First-principles data

Task: estimate the TM result for MgHgSe$_2$ (Pna2$_1$, No. 33) (remark: doubtful: it includes the strain energy of another functional's geometry).
Answer: energy of formation -0.7 eV/atom

Task: estimate the DFT-PBEsol result for Sc$_3$AsSe (P2$_1$/m, No. 11).
Answer: energy of formation -1.3 eV/atom

Q: What does optB86b-vdW give for CaGa$_4$O$_7$ (C2/c, No. 15) (remark: doubtful: it includes the strain energy of another functional's geometry)?
A: The energy of formation is -2.3 eV/atom.

Q: What does PET-OMat-S (machine-learned potential) give for Ni$_4$Al (I4/m, No. 87)?
A: The energy of formation is -0.3 eV/atom.